Simulation summary

formula	symmetry	case	theory	remark	substitution energy [eV]
CrB-type niobium monoboride	-	Ga_{B} center, 1 in 14	SOGGA11	doubtful: it includes the strain energy of another functional's geometry	2.5
Zr₃ZnIn₂	P4/mmm	Ag_{In} center, 1 in 18	PBEsol	-	0.5
CdSbP	C2	Bi_{Sb} center, 1 in 8	r2SCAN	-	0.2
B₄PAs₂Sb	Pmm2	S_{P} center, 1 in 8	vdW-DF3-opt2	doubtful: it includes the strain energy of another functional's geometry	1.7
Mn6IrCo	P-6m2	Pd substituting for Co, 1 in 6	r2SCAN+rVV10	-	-0.1
ordered W₀.₂₅Mo₀.₇₅P₁.₅As₀.₅	Cm	Sn_{P} center (site 2 of 6), 1 in 18	PBEsol	-	2.3
copper(II) orthovanadate	P2₁/c	Si_{V} center, 1 in 4	PBEsol	not the ground state	0.5
ordered In₀.₁₂₅Ga₀.₈₇₅Te₀.₃₇₅Se₀.₆₂₅	P3m1	S_{Se} center (site 3 of 5), 1 in 15	r2SCAN+D3(BJ)	-	-0.1
MgTi₂C	R3̄m	Si_{C} center, 1 in 7	TM	doubtful: it includes the strain energy of another functional's geometry	2.7
barium tetrafluorobromate	I4̄	Cl_{F} center (site 2 of 4), 1 in 32	MS1	doubtful: it includes the strain energy of another functional's geometry	1.8
Hf₂Zr₃TiN₆	C2/m	vanadium incorporated on the Hf sublattice, 1 in 6	PBEsol	-	1.8
rock salt hafnium carbide	-	Ir_{Hf} center, 1 in 16	MS-PBEl	doubtful: it includes the strain energy of another functional's geometry	4.7